orthorhombic barium metaplumbate (-1% uniaxial strain along [100]) was studied in LDA (remark: doubtful), where its directionally averaged hole effective mass (harmonic mean) equals 1.539 m_0.